Simulation summary

HSE06-D3(BJ)//r2SCAN+rVV10 predicts that the etch step (*O)SiF3 + MeOH(g) → *OH + SiF3(OCH3)(g) (MeOH breaking the last Si-O back bond; once the site has reacted with 2 HF) on amorphous SiO2 with 4.1 OH per nm² (at the Si that starts bonded to F at 1.56, F at 1.57, F at 1.57 and O at 1.60 Å, whose 1.60 Å bond breaks, 1.45 nm² cell) (remark: r2SCAN+rVV10 missed its lab check on barriers; one patch of a glass that a learned potential made; one site of one small amorphous model; the surface is metastable, as it has a lower form) has an activation barrier (from the adsorbed state) of 1.21 eV, a transition-state energy (relative to the separated reactants) of 0.56 eV and a reverse barrier (from the adsorbed products) of 0.89 eV.